Computed values

When cyclo-[C(C(C)(CH3))CCHC(CH3)(O)CHCH] on Ru(10-11) is calculated with RPBE//rev-vdW-DF2 (remark: the same calculation in rev-vdW-DF2 missed its lab check), the ΔE_form with CH4, H2O and H2 gases as the energy reference is 11.81 eV.
We ran HSE06 (relaxed in HSE06) on a substitutional fluorine impurity (F_O) in low-density (5.24 g cm⁻³) amorphous InGaZnO4 (relative to half a molecule each of F2 and O2, electron chemical potential at the CBM, O site with original nearest neighbours Ga at 1.82, 1.89 Å and Zn at 2.03 Å) (remark: a learned potential made the glass; not checked against measurements; one site in one model; includes a lasting rearrangement of the glass) and found that its formation energy in charge state -1 is 0.23 eV.
We ran optB88-vdW//rev-vdW-DF2 on CH3C(CH)CH2 adsorbed on Mo(321) (remark: the same calculation in rev-vdW-DF2 missed its lab check) and found that its formation energy relative to CH4(g) and H2(g) is 2.00 eV.